DFT (r2SCAN) gives orthorhombic Li3TaO4 (trilithium tantalate) [Pmn21] (+1% uniaxial strain along [001]) a conduction-band effective mass of 0.69 m_0.

DFT-PBEsol gives defect chalcopyrite ZnGa2Se4 [I-4] (+2% biaxial strain in the (001) plane) a conduction-band effective mass of 0.13 m_0.

DFT-PBE predicts that tetragonal Ba1 Hf2 O6 Pb1 [I4mm] (remark: doubtful) has a conduction-band effective mass of 0.40 m_0.

DFT (r2SCAN) predicts that rhombohedral Ba1 O2 Sr1 [R-3m] (-4.5% biaxial strain in the (0001) plane) has a conduction-band effective mass of 0.51 m_0.